Within ωB97X-D3(BJ), the transition state of the gas-phase ligand exchange Mo((CH3)3CN)2Cl2 + SiH3N(CH3)2 → Mo((CH3)3CN)2(N(CH3)2)Cl + SiH3Cl (singlet path) is found to have a Mo-Cl distance (breaking bond) of 3.41 Å, a Mo-Cl Mayer bond order (breaking bond) of 0.11, a Si-N distance (breaking bond) of 2.92 Å, a Si-N Mayer bond order (breaking bond) of 0.06, a Mo-N distance (forming bond) of 1.97 Å and a Mo-N Mayer bond order (forming bond) of 0.83.